Computed values

crystal	case	functional	remark	result
an adlayer of atomic O on Al-terminated Ni2Al3(10-11)	1.21 nm² cell	rev-vdW-DF2	not checked against measurements; the surface itself rearranges; lies above a mixture of thinner and denser layers in rev-vdW-DF2	mean formation energy per adsorbate (8.3 per nm², against O2(g)) -4.41 eV; mean formation energy per adsorbate (10.8 per nm², against O2(g)) -4.38 eV
adlayer of atomic O on Al/Cu-terminated η2-CuAl(001) (axes b < c < a)	A = 1.23 nm²	rev-vdW-DF2	not checked against measurements; lies above a mixture of thinner and denser layers in rev-vdW-DF2	mean formation energy per adsorbate (2.4 per nm², against O2(g)) -3.83 eV